An O atom (of a hydroxyl; neighbours Ga at 1.96 Å (which has 4 O), In at 2.20 Å (6 O), In at 2.49 Å (6 O); H at 0.982 Å; 0.98 Å from the defect) at interstitial H (charge +1; as a hydroxyl; nearest metals Zn at 2.4 Å, Ga at 2.5 Å, Ga at 2.6 Å, In at 2.8 Å and In at 3.0 Å) in InGaZnO$_4$ in a low-density amorphous state at 4.75 g/cm³ (broadening of 1 eV, energy axis shifted so the ZnO peak matches experiment) was studied in r²SCAN with a full core hole (remark: such values missed their lab check; a learned potential made the glass; includes a lasting rearrangement of the glass), where its O K-edge onset energy (σ = 0.25 Mb) equals 533.43 eV, its absorption-weighted mean photon energy ⟨E⟩ at the O K edge from 528 to 548 eV equals 539.44 eV and its E$_{peak}$ of the O K-edge absorption (single peak) equals 538.0 eV.

A random O atom in amorphous indium-zinc oxide (2:1 In:Zn) (defect-free) was studied in LAK with a full core hole on r²SCAN geometries (remark: such values missed their lab check; a learned potential made the glass), where its arithmetic mean of the oxygen K-edge onsets of 64 sites (defined at 0.25 Mb, 1 eV spectral broadening, energy axis calibrated with the measured ZnO peak) equals 531.51 eV, its minimum O K-edge absorption onset over 64 sites (cross-section threshold 0.25 Mb, 1 eV broadening, calibrated to the measured ZnO peak) equals 530.71 eV, its maximum O K-edge absorption onset over 64 sites (cross-section threshold 0.25 Mb, 1 eV broadening, calibrated to the measured ZnO peak) equals 532.61 eV, its standard deviation (1σ) of the O K-edge absorption onset over 64 sites equals 0.33 eV, its O K-edge absorption onset averaged over the 4 sites bonded to 2 In and 1 Zn (0.25 Mb threshold, 1 eV broadening, calibrated to the measured ZnO peak) equals 531.03 eV and its O K-edge absorption onset averaged over the 9 sites bonded to 2 In and 2 Zn (0.25 Mb threshold, 1 eV broadening, calibrated to the measured ZnO peak) equals 531.59 eV.

An O atom (neighbours Ga at 1.80 Å (which has 4 O), Ga at 2.04 Å (5 O), In at 2.14 Å (6 O)) in amorphous InGaZnO_x (In/Ga/Zn molar ratio 1/4/1) (defect-free, melt-quenched sample 1, broadened by 1 eV, energy scale aligned to the experimental peak of ZnO) was studied in r²SCAN with a full core hole (remark: such values missed their lab check; a learned potential made the glass), where its O K-edge onset energy (σ = 0.25 Mb) equals 531.79 eV, its absorption-weighted mean photon energy ⟨E⟩ at the O K edge from 528 to 548 eV equals 538.54 eV, its photon energy of the 1st of 5 absorption maxima at the oxygen K edge equals 534.5 eV, its energy of the 2nd of 5 maxima in the oxygen K-edge X-ray absorption spectrum equals 538.2 eV, its O K-edge absorption peak energy (3rd of 5 peaks) equals 540.0 eV and its O K-edge XAS peak position (4th of 5 peaks) equals 541.9 eV.